Calculations on monoclinic (P21/c) ZrO2 with N on 3.12% of the anion sites and Cl on 3.12% of the anion sites (stress-free, Zr32O60N2Cl2 cell) with GGA-PBEsol (remark: not checked against measurements) yield a mean optical permittivity of 5.48.

Calculations on monoclinic (P21/c) Hf0.5Zr0.5O2 with Sc on 9.38% of the cation sites and P on 9.38% of the cation sites (stress-free, one quasi-random Hf13Zr13Sc3P3O64 cell) with HSE06 (remark: not checked against measurements) yield a mean optical permittivity of 4.13.